Calculated properties

Q: What does LDA give for monoclinic Sn₂Ni₄SeS₅ in Cm, no. 8 (remark: doubtful: it includes the strain energy of another functional's geometry)?
A: The enthalpy of mixing ΔH_mix from the P3̄m1 end members SnNi₂Se₃ and SnNi₂S₃ is -0.164 meV/atom.

Task: estimate the rev-vdW-DF2 result for monoclinic SnNi₂SeS₂ in C2/m, no. 12 (remark: doubtful: it includes the strain energy of another functional's geometry).
Answer: enthalpy of mixing ΔH_mix from the P3̄m1 end members SnNi₂Se₃ and SnNi₂S₃ 3.593 meV/atom